DFT results

Formula  Space group  Functional  Near-Fermi-level density of states (DOS, window half-width ≈ 0.4 eV) [states/eV per atom]
PdNiGe$_2$  P2$_1$/m, #11  OFR2  0.336